DFT results

[HISS] ordered In₀.₂₅Ga₀.₇₅As [No. 25]: lowest optical-branch frequency at the BZ center (negative for an imaginary mode) = 65.83 cm^-1
[DFT (r2SCAN)] ordered Cd₀.₅Hg₀.₅Se₀.₂₅Te₀.₇₅ [No. 156]: lowest optical-branch frequency at the BZ center (negative for an imaginary mode) = 18.40 cm^-1
[PET-OMAD-S (machine-learned potential)] Ta₂Ti₃VC₃ [No. 156]: lowest optical-branch frequency at the BZ center (negative for an imaginary mode) = 44.82 cm^-1
[DFT (PBEsol)] Sr₃MgIn₂ [No. 123]: lowest optical-branch frequency at the BZ center (negative for an imaginary mode) = 55.34 cm^-1
[DFT (r2SCAN)] K₂TlInCl₈ [No. 82], at 1 GPa: lowest optical-branch frequency at the BZ center (negative for an imaginary mode) = 37.52 cm^-1, average ε∞ = 2.866, long-wavelength index of refraction (isotropic average) = 1.693, birefringence (ne − no) = -0.011
[DFT (PBEsol)] ordered Ba₀.₅Sr₀.₅MgSi₀.₇₅Ge₀.₂₅ [No. 107]: lowest optical-branch frequency at the BZ center (negative for an imaginary mode) = 76.65 cm^-1
[DFT (PBEsol)] ordered Sc₀.₅In₀.₂₅Al₀.₂₅N [No. 166]: lowest optical-branch frequency at the BZ center (negative for an imaginary mode) = 118.2 cm^-1, average ε∞ = 8.529, long-wavelength index of refraction (isotropic average) = 2.920, birefringence (ne − no) = -0.041
[DFT (PBEsol)] Au2Ge2BiSb [Pm], -0.5% uniaxial strain along [001]: lowest optical-branch frequency at the BZ center (negative for an imaginary mode) = 38.12 cm^-1
[DFT (PBEsol)] Pb₂SrS₃ [No. 164]: lowest optical-branch frequency at the BZ center (negative for an imaginary mode) = 45.93 cm^-1
[BEEF-vdW] AgScS₂ [No. 115]: lowest optical-branch frequency at the BZ center (negative for an imaginary mode) = 44.63 cm^-1
[DFT (r2SCAN)] Na6Al2As3P [Cm]: lowest optical-branch frequency at the BZ center (negative for an imaginary mode) = 59.35 cm^-1, average ε∞ = 6.233, long-wavelength index of refraction (isotropic average) = 2.497
[SevenNet-l3i5 (machine-learned potential)] KCuO [I4/mmm], +3% biaxial strain in the (001) plane, other dimensions held: lowest optical-branch frequency at the BZ center (negative for an imaginary mode) = 57.73 cm^-1